First-principles data

Task: estimate the GGA-PBEsol result for a (10-10)-oriented surface of Ca2RhIn3 [P63/mmc] (film thickness 5.1 Å).
Answer: surface energy 0.8 J/m²

Q: What does GGA-PBEsol give for a (100)-oriented surface of YZrBi [I4/mmm] (film thickness 6.4 Å)?
A: The surface energy is 1.4 J/m².

Q: What does r2SCAN meta-GGA give for the (010) surface of Ba3LaO4 [C2/m] (7.5 Å film)?
A: The surface energy is 0.7 J/m².

Task: estimate the PET-MAD-S 1.6 (machine-learned potential) result for a (11-20)-oriented surface of HfNbWC3 [P3m1] (film thickness 6.3 Å).
Answer: surface energy 3.2 J/m²

Task: estimate the r2SCAN+D3(BJ) result for a (001)-oriented surface of Li2WO4-IV (film thickness 12.5 Å).
Answer: surface energy 0.7 J/m²

Task: estimate the HSE06 hybrid DFT result for a (100)-oriented surface of CaIrPtSi2 [P4/nmm] (film thickness 4.1 Å) (remark: doubtful: it includes the strain energy of another functional's geometry).
Answer: surface energy 1.6 J/m²

Task: estimate the PET-OMAD-S (machine-learned potential) result for a (001)-oriented surface of Cu3ZnAl2 [Imma] (film thickness 6.3 Å).
Answer: surface energy 1.0 J/m²

Task: estimate the HSE06 hybrid DFT result for the (100) surface of VRh [Cmmm] (14.4 Å film) (remark: doubtful: it includes the strain energy of another functional's geometry).
Answer: surface energy 3.3 J/m²

Task: estimate the GGA-PBEsol result for a (11-20)-oriented surface of SrLaAsS [R3m] (film thickness 8.6 Å).
Answer: surface energy 1.0 J/m²

Q: What does WC give for the (100) surface of InAl4Sb5 [I-4m2] (6.6 Å film) (remark: doubtful: it includes the strain energy of another functional's geometry)?
A: The surface energy is 0.6 J/m².

Task: estimate the WC result for a (100)-oriented surface of Zn3Sb2 [P-1] (film thickness 16.9 Å) (remark: doubtful: it includes the strain energy of another functional's geometry).
Answer: surface energy 0.4 J/m²

Task: estimate the SG4 result for a (101)-oriented surface of Nb5Cu [P4/mmm] (film thickness 12.4 Å) (remark: doubtful: it includes the strain energy of another functional's geometry).
Answer: surface energy 2.7 J/m²

Task: estimate the rVV10 result for a (100)-oriented surface of Ti6CN3 [P21/m] (film thickness 8.0 Å) (remark: doubtful: it includes the strain energy of another functional's geometry).
Answer: surface energy 2.6 J/m²

Task: estimate the HSE06 hybrid DFT result for the (101) surface of Ca5Mg4Y [P4/mmm] (15.2 Å film) (remark: doubtful: it includes the strain energy of another functional's geometry).
Answer: surface energy 0.7 J/m²

Q: What does r2SCAN+SOC give for the (001) surface of Pt2Pd5 [C2/m] (12.2 Å film) (remark: doubtful: it includes the strain energy of another functional's geometry)?
A: The surface energy is 1.8 J/m².

Q: What does SG4 give for a (010)-oriented surface of MgY3Ir2RhZn2 [Amm2] (film thickness 18.5 Å) (remark: doubtful: it includes the strain energy of another functional's geometry)?
A: The surface energy is 1.6 J/m².

Q: What does GGA-PBEsol give for a (11-20)-oriented surface of Mg2LaAu4Zn [R-3m] (film thickness 6.8 Å)?
A: The surface energy is 1.0 J/m².

Q: What does MS-B86bl give for the (001) surface of TiAl [I41/amd] (13.1 Å film) (remark: doubtful: it includes the strain energy of another functional's geometry)?
A: The surface energy is 1.7 J/m².

Q: What does GGA-PBEsol give for a (110)-oriented surface of AcSCl [F-43m] (film thickness 12.3 Å)?
A: The surface energy is 0.5 J/m².

Task: estimate the PET-MAD-S 1.6 (machine-learned potential) result for a (010)-oriented surface of ordered In0.25Ga0.75As0.25Sb0.75 [Cm] (film thickness 11.0 Å).
Answer: surface energy 0.3 J/m²

Task: estimate the GGA-PBEsol result for the (110) surface of Pb4GeTe5 [I4] (14.2 Å film).
Answer: surface energy 0.3 J/m²

Q: What does GGA-PBEsol give for the (010) surface of TiRu6Al5 [Cmmm] (6.3 Å film)?
A: The surface energy is 2.5 J/m².

Task: estimate the r2SCAN meta-GGA result for a (110)-oriented surface of Ga2SiS [I-42d] (film thickness 7.8 Å).
Answer: surface energy 0.8 J/m²

Q: What does HSE06 hybrid DFT give for a (110)-oriented surface of Nb5Mo [P4/mmm] (film thickness 9.2 Å) (remark: doubtful: it includes the strain energy of another functional's geometry)?
A: The surface energy is 2.4 J/m².